First-principles data

[RPBE on rescaled r2SCAN geometries] Mo [Im-3m], cleavage along a (100) plane doped with Be at Mo sites, 2.52 Be per nm² or 1 per 4 primitive cells of the plane, neutral cell, cut between atomic planes 1.58 Å apart (remark: the same calculation in r2SCAN missed its lab check; may be of another magnetic state): change in the relaxed work of separation per Be atom (its segregation energy from the crystal to the new surface, negative if it embrittles) = -1.35 eV, relative change in the relaxed work of separation (from the pure crystal's) = -9.0 %